Computed values

When a Ru-on-Mn substitution in Cu2Sb-type AlMnGe [#129] (site fraction 1/8) is calculated with r²SCAN+rVV10 (remark: doubtful: it includes the strain energy of another functional's geometry), the ΔE_sub is -0.15 eV.

We ran BEEF-vdW on a Pd-on-Cu substitution in Cu2CaO3 [#59] (site fraction 1/16) (remark: doubtful: it includes the strain energy of another functional's geometry) and found that its ΔE_sub is 0.54 eV.

When Al substituting for Pb in PbS2 [Pa-3] (1 in 16) is calculated with AM05 (remark: doubtful: it includes the strain energy of another functional's geometry), the ΔE_sub is -0.05 eV.

We ran r²SCAN+rVV10 on a Pt-on-Ir substitution (next to 8 Ir and 4 Ni) in Ni4Ir3 [#139] (site fraction 1/15) and found that its ΔE_sub is 0.07 eV.

When Re substituting for Ta in TaCo2Al [Fm-3m] (1 in 8) is calculated with SOGGA11 (remark: doubtful: it includes the strain energy of another functional's geometry), the ΔE_sub is 1.60 eV.

We ran PET-MAD-S 1.6+D3(BJ) (machine-learned potential) on an Al-on-Hg substitution (site 1 of 2) in Hg2CuBS4 [#82] (site fraction 1/8) and found that its ΔE_sub is -1.81 eV.

We ran r²SCAN on a Hf-on-Ca substitution in Ga2Pt2CaBa [#164] (site fraction 1/4) and found that its ΔE_sub is -0.07 eV.

We ran HSE06 on a Se-on-Te substitution in Bi2O2Te [#139] (site fraction 1/5) (remark: doubtful: it includes the strain energy of another functional's geometry) and found that its ΔE_sub is -0.29 eV.

When Re substituting for Ti in Ti3Se4 [P63/m] (1 in 12) is calculated with r²SCAN+rVV10, the ΔE_sub is 3.23 eV.

We ran HSE06 on Li substituting for Mg (next to 2 Ir, 5 La, 4 Mg and 1 Rh) in Mg4La2IrRh [Amm2] (1 in 12) and found that its ΔE_sub is 0.46 eV.

We ran HSE06 on an Au-on-Al substitution (site 2 of 2) in D022 Al3V [#139] (site fraction 1/27) and found that its ΔE_sub is 0.50 eV.

We ran PBEsol on B substituting for C (site 1 of 3) in Ti4MoC5 [R-3m] (1 in 20) and found that its ΔE_sub is 1.11 eV.

We ran MACE-MPA-0 (machine-learned potential) on a Li-on-Zn substitution in AlInZnZr [#47] (site fraction 1/8) and found that its ΔE_sub is 0.04 eV.

When a Co-on-Ir substitution in half-Heusler IrTaGe (site fraction 1/8) is calculated with HSE06 (remark: doubtful: it includes the strain energy of another functional's geometry), the ΔE_sub is 1.49 eV.

We ran PET-OMat-S+D3(BJ) (machine-learned potential) on a Br-on-S substitution (3-fold site) in Bi4As2S3 [#164] (site fraction 1/12) and found that its ΔE_sub is -0.40 eV.

When a Sb-on-Si substitution in Mo4W2C5Si [#156] (site fraction 1/4) is calculated with rVV10 (remark: doubtful: it includes the strain energy of another functional's geometry), the ΔE_sub is 2.65 eV.

When an As-on-Se substitution (3-fold site) in BiSb5Se2Te7 [#156] (site fraction 1/6) is calculated with mBEEF (remark: doubtful: it includes the strain energy of another functional's geometry), the ΔE_sub is 0.97 eV.

When an Au-on-Ni substitution in Co2NiGe2 [#187] (site fraction 1/6) is calculated with r²SCAN (remark: not the ground state), the ΔE_sub is 2.20 eV.

When an Au-on-As substitution (6-fold site) in As2Se3 [#12] (site fraction 1/12) is calculated with r²SCAN (remark: doubtful: it includes the strain energy of another functional's geometry), the ΔE_sub is 0.32 eV.

When a P-on-S substitution (site 1 of 5) in Sn2Pb4S5Se [#6] (site fraction 1/20) is calculated with HSE06 (remark: doubtful: it includes the strain energy of another functional's geometry), the ΔE_sub is 1.71 eV.

When Sb substituting for Se (site 3 of 4) in Cd5HgSe6 [R3] (1 in 12) is calculated with HSE06 (remark: doubtful: it includes the strain energy of another functional's geometry), the ΔE_sub is 2.64 eV.

When a Fe-on-Sb substitution (3-fold site) in Sb2AsS2 [#12] (site fraction 1/12) is calculated with vdW-DF-cx (remark: doubtful: it includes the strain energy of another functional's geometry), the ΔE_sub is 2.16 eV.

We ran r²SCAN on an Au-on-Cu substitution in Cu2ScMg [#123] (site fraction 1/16) and found that its ΔE_sub is -1.22 eV.

We ran r²SCAN+SOC on Cu substituting for Ru in SrRuGe3 [I4mm] (1 in 5) and found that its ΔE_sub is 0.26 eV.

We ran r²SCAN on a Cu-on-In substitution (site 1 of 2) in monoclinic VInO4 [#12] (site fraction 1/4) and found that its ΔE_sub is 4.22 eV.

We ran HSE06 on a Se-on-Te substitution (site 1 of 2) in Zn5CdS4Te2 [#156] (site fraction 1/8) (remark: doubtful: it includes the strain energy of another functional's geometry) and found that its ΔE_sub is -0.72 eV.

We ran optB88-vdW on a Sb-on-Si substitution (site 2 of 3) in Ni2MoSi3 [#160] (site fraction 1/12) (remark: doubtful: it includes the strain energy of another functional's geometry) and found that its ΔE_sub is 1.61 eV.

We ran r²SCAN+SOC on a N-on-C substitution (next to 4 Si) in TiSi4C5 [#44] (site fraction 1/25) (remark: doubtful: it includes the strain energy of another functional's geometry) and found that its ΔE_sub is -0.84 eV.

We ran r²SCAN-L on As substituting for B in CuBC4N4 [P-43m] (1 in 4) (remark: doubtful: it includes the strain energy of another functional's geometry) and found that its ΔE_sub is 4.12 eV.

We ran MACE-MPA-0 (machine-learned potential) on an As-on-Ge substitution in AlFe6Ge [#123] (site fraction 1/4) and found that its ΔE_sub is 0.35 eV.

When K substituting for Na in NaGaCl4 [P212121] (1 in 4) is calculated with PET-OMat-S (machine-learned potential), the ΔE_sub is -0.55 eV.

When an In-on-Rh substitution in RhIrLa2P2O2 [#115] (site fraction 1/4) is calculated with r²SCAN+rVV10 (remark: doubtful: it includes the strain energy of another functional's geometry), the ΔE_sub is 3.16 eV.